Compound; Symmetry; Theory; Result
Cs2MgSi; Cmcm; DFT-HSE06; average electron effective mass 0.45 m_e
In8N3As4Sb; P3m1, No. 156; DFT-PBEsol; mean atomic volume 23.7 A^3/atom